- ordered Hf₀.₂₅Zr₀.₇₅O₂ (Pmm2), +1% (001) biaxial strain: PBE mean electron effective mass 0.83 m_e
- barium lead zirconium oxide BaPbZr₂O₆ (Pmm2): LDA mean electron effective mass 0.68 m_e
- manganese(II) orthosilicate (I-42m): LDA (remark: not the ground state) mean electron effective mass 0.40 m_e
- GaAl3B2As6 (Cm), -1% biaxial strain in the (001) plane: rSCAN mean electron effective mass 0.24 m_e
- tantalum niobium oxide TaNbO₅ (P2/m), at a pressure of 20 GPa: r2SCAN mean electron effective mass 1.03 m_e
- rutile MgF2 (P42/mnm): PBEsol+D3 mean electron effective mass 0.52 m_e
- ordered W₀.₅Mo₀.₅O₃ (Cmm2), +1% [100] uniaxial strain: PBE (remark: doubtful) mean electron effective mass 0.45 m_e
- BAlAsSb (R3m): PBE+D3 mean electron effective mass 0.33 m_e